- amorphous Al2O3 with 7.2 OH per 100 Å² of surface, reaction O-H* + SiH2Cl2 → O-SiH2Cl* + HCl, lateral cell area: 1.11 nm²: ωB97M-V//r2SCAN+rVV10 (remark: r2SCAN+rVV10 missed its lab check on barriers; one patch of a glass that a learned potential made; other bonds change too; the saddle covers only part of the step; the slab has a lower form) transition-state energy (relative to the separated reactants) -0.97 eV